Computed values

We ran TM on the (100) surface of AuAg2In (space group I4/mmm) (6.1 Å film) and found that its average DOS within approximately ±0.2 eV of the Fermi level is 0.343 states/eV per atom. We ran r²SCAN+rVV10 on the (100) tetragonal Ni3Si surface (space group I4/mmm, No. 139) (film thickness 5.2 Å) and found that its average DOS within approximately ±0.2 eV of the Fermi level is 1.142 states/eV per atom. When the (10-10) surface of ScZnIn (space group P-62m) (19.7 Å film) is calculated with DFT-HSE06, the average DOS within approximately ±0.2 eV of the Fermi level is 0.538 states/eV per atom. When rhombohedral Sc2TeSe (space group R-3m, No. 166) is calculated with DFT-r2SCAN, the average DOS within approximately ±0.2 eV of the Fermi level is 0.560 states/eV per atom and the Fermi velocity averaged over the Fermi surface is 3.291 10⁵ m/s. When monoclinic Nb2RhS6 (space group C2/m, No. 12) is calculated with r²SCAN+SOC, the average DOS within approximately ±0.2 eV of the Fermi level is 0.242 states/eV per atom. When a (110)-oriented film of IrCoAl2 (approximately 10 Å thick, with Ge on the outermost Al sites) is calculated with DFT-PBEsol, the average DOS within approximately ±0.2 eV of the Fermi level is 0.401 states/eV per atom. When the (101) tetragonal VMo4Ge3 surface (space group I4/mcm, No. 140) (film thickness 8.7 Å) is calculated with DFT-PBEsol, the average DOS within approximately ±0.2 eV of the Fermi level is 0.753 states/eV per atom. We ran DFT-r2SCAN on the (110) tetragonal Y5Zn surface (space group P4/mmm, No. 123) (film thickness 7.5 Å) and found that its average DOS within approximately ±0.2 eV of the Fermi level is 1.578 states/eV per atom.